DFT results

HSE predicts that the (11-20) facet of Mg2LaAu4Zn (R-3m) (11.3 Å film) (remark: doubtful: it includes the strain energy of another functional's geometry) has a surface formation energy of 0.92 J m-2.
rev-vdW-DF2 gives zirconium tungstate (C2/m) (remark: doubtful) a mh* (harmonic average over directions) of 3.418 m0.